Relaxed structures from a DFT study of the gas-phase insertion MoO2Cl2 + GeH2 → MoO2(GeH2Cl)Cl

They can include metastable forms and fragments. Learned potentials proposed many of the starting structures.

A free molecule (2 Cl, 1 Ge, 2 H, 1 Mo and 2 O atoms, singlet), relaxed in ωB97X-D3(BJ):
8
pbc="F F F"
Mo 0.896 0.807 -0.531
Cl -0.231 2.656 -1.122
Cl -1.722 0.184 1.888
Ge -0.715 -0.983 0.372
H -0.051 -2.177 1.061
H -1.783 -1.432 -0.632
O 1.651 0.005 -1.778
O 1.955 0.939 0.742

An intermediate (2 Cl, 1 Ge, 2 H, 1 Mo and 2 O atoms, singlet), relaxed in ωB97X-D3(BJ):
8
pbc="F F F"
Mo 0.736 0.795 -0.296
Cl 0.185 3.021 -0.419
Cl -1.76 0.593 0.402
O 1.275 0.344 -1.807
O 1.987 0.665 0.796
Ge -0.546 -1.311 0.31
H -0.614 -1.905 1.72
H -1.264 -2.204 -0.705

The reactants' complex (2 Cl, 1 Ge, 2 H, 1 Mo and 2 O atoms, singlet), relaxed in ωB97X-D3(BJ):
8
pbc="F F F"
Mo 0.521 0.296 -0.375
Cl 0.584 2.54 -0.17
Cl -1.211 0.345 -1.886
O 1.794 -0.213 -1.277
O 0.899 -0.213 1.288
Ge -0.663 -1.338 1.491
H -1.572 -0.045 1.172
H -0.353 -1.371 -0.242
